Hf3STe2Se3 in P1, #1
functional: r2SCAN+D3(BJ)
alloy formation enthalpy from the R3 parent compounds Hf3SSe5 and Hf3STe5: 6.837 meV atom⁻¹